| crystal | space group | case | method | remark | result | lab value |
|---|---|---|---|---|---|---|
| MgFeSn2O6 | R3 | neutral missing Sn atom (site 1 of 2), simulation box of 40 atoms | r2SCAN meta-GGA | - | average DOS within approximately ±0.4 eV of the Fermi level 0.002 states/eV per atom; M_tot per cell 20 Bohr magnetons; highest spin moment of any atom 4.038 Bohr magnetons | - |
| Sc4Ag2CuAl | R-3m | neutral Ag-on-Sc antisite (8-fold site), 32-atom cell, μ_i = μ_i(pure element) | HSE06 hybrid DFT | doubtful: it includes the strain energy of another functional's geometry | defect formation enthalpy ΔH_f 0.9 eV | - |
| GaAlSe3 | R3c | (11-20) surface, 6.4 Å film | r2SCAN meta-GGA | doubtful: the cells may differ in a second way, such as a distortion that only some of them made, so their differences needn't come from the stated change | ionization energy 5.9 eV | - |
| MgZn3S3Se(11-20) | P3m1 | 5.8 Å thick | DFT-LDA | - | computed lowest direct bandgap 2.411 eV | - |
| Ti6CN2(001) | P42/mnm | 4.6 Å thick | DFT (PBEsol) | - | vacuum work function 3.3 eV | - |
| 2H-MoSe2 | - | Pd-on-Mo substitution, 1 of 8 replaced | rVV10 | - | substitution energy E_sub 3.1 eV | - |
| InGa4P5 | R3m | (11-20) surface, 7.8 Å film | DFT-LDA | - | ionization energy 5.5 eV | - |
| In2PSb | P3m1 | - | HSE06 hybrid DFT | - | average DOS within approximately ±0.4 eV of the Fermi level 0.037 states/eV per atom | - |
| Hf4ZnInC2 | P-6m2 | (11-20) surface, 8.2 Å film | HSE06 hybrid DFT | - | computed band-gap energy 0.0 eV | - |
| Ga3Al5As3Sb5 | Cm | Se-on-As substitution (site 1 of 3), 1 of 9 replaced | r2SCAN meta-GGA | doubtful: the k-mesh, or the interpolation on it, may be too coarse | average distance from the dopant site to its 4 nearest neighbors 2.642 Å; volume change per atom 0.701 % | - |
| Cu2CdGeSTe3(010) | Cm | 12.7 Å thick | r2SCAN meta-GGA | - | computed band-gap energy 0.7 eV | - |
| double perovskite Ca2AlTaO6(010) | - | 10.8 Å thick | DFT (PBEsol) | - | EA 2.5 eV | - |
| Mg3Rh3Bi | R-3m | As-on-Bi substitution, 1 of 4 replaced | HSE06 hybrid DFT | - | average DOS within approximately ±0.4 eV of the Fermi level 0.352 states/eV per atom | - |
| GeSi5 | Pm | Al-on-Ge substitution, 1 of 8 replaced | r2SCAN meta-GGA | - | unit-cell parameter a 3.853 Å; b lattice parameter 6.382 Å; c 10.23 Å; average distance from the dopant site to its 4 nearest neighbors 2.429 Å; volume change per atom 0.246 % | - |
| Ir3Si | I4/mcm | Sc-on-Ir substitution (13-fold site), 1 of 24 replaced | r2SCAN meta-GGA | - | unit-cell parameter a 5.267 Å; c 8.001 Å; average distance from the dopant site to its 13 nearest neighbors 2.767 Å; volume change per atom 1.135 % | - |
| Mg5PdAl | P4/mmm | neutral missing Al atom, 56-atom cell, μ_i = μ_i(pure element) | mBEEF | doubtful: it includes the strain energy of another functional's geometry | defect formation enthalpy ΔH_f 0.9 eV | - |
| Mg3Cd2ZnS6 | P3m1 | Ga substituting for Zn, 1 in 4 | DD-RSH-CAM | - | computed energy of the lowest unoccupied state relative to the highest occupied state 0.000 eV | - |
| Re3As7 | Im-3m | Sn-on-As substitution (next to 1 As and 3 Re), 1 of 28 replaced | OFR2 | doubtful: it includes the strain energy of another functional's geometry | substitution energy E_sub -0.2 eV | - |
| GaAs(100) | P42/mnm | 17.3 Å thick | HSE06 hybrid DFT | - | computed band-gap energy 1.6 eV | bulk GaAs (phase not stated): band gap 1.43 eV (E0 gap) |
| Ga8As3Sb5 | Pm | neutral missing Sb atom (site 1 of 5), 32-atom cell, μ_i = μ_i(pure element) | r2SCAN meta-GGA | doubtful: a label or description may not fit the structure that was computed | defect formation enthalpy ΔH_f 2.8 eV | - |
| MgCu2GeTe4 | I-42m | Hg-on-Cu substitution, 1 of 10 replaced | r2SCAN meta-GGA | doubtful | substitution energy E_sub 0.5 eV | - |
| Sc2NiAg | P4/mmm | (110) surface, 9.0 Å film | r2SCAN+rVV10 | - | surface formation energy 1.4 J m-2 | - |
| β-Nb2C | - | Hf-on-Nb substitution, 1 of 18 replaced | HSE06 hybrid DFT | - | substitution energy E_sub 0.2 eV | - |
| BaGa4Al3 | P4/mmm | Zn substituting for Al (8-fold site), 1 in 12 | rev-vdW-DF2 | - | average DOS within approximately ±0.4 eV of the Fermi level 0.287 states/eV per atom | - |
| Mo6CoAg | Pm-3 | In-on-Ag substitution, 1 of 4 replaced | HSE12s | - | average DOS within approximately ±0.4 eV of the Fermi level 0.489 states/eV per atom; spin polarization near the Fermi level 2.88 %; highest spin moment of any atom 2.634 Bohr magnetons | - |
| Ti4SnBiN2 | P-6m2 | - | r2SCAN+rVV10 | - | average DOS within approximately ±0.4 eV of the Fermi level 0.560 states/eV per atom | - |
| BiSb3Ge2O10 | P1 | - | r2SCAN meta-GGA | - | volume per atom 15 A^3/atom | - |
| RaSr2S3 | P-3m1 | - | DFT (PBEsol) | - | frequency of the lowest Γ-point optical mode (negative values denote imaginary frequencies) 63.55 cm^-1 | - |
| SrCdAsI | R-3m | sheet, 1 layer | optB88-vdW | - | hole effective mass (harmonic mean over directions) 0.217 m_e | - |
| Sn2GeTe3Se | Cm | - | AM05 | - | average DOS within approximately ±0.4 eV of the Fermi level 0.382 states/eV per atom | - |
| TaW2S4Se2 | - | vanadium-on-Ta substitution in a sheet, 1 of 5 replaced | DFT (PBEsol) | doubtful | vacuum work function 5.4 eV | - |
| FeCoPd2P2 | P-4m2 | Ag-on-Pd substitution, 1 of 8 replaced | HSE06 hybrid DFT | - | substitution energy E_sub 1.2 eV | - |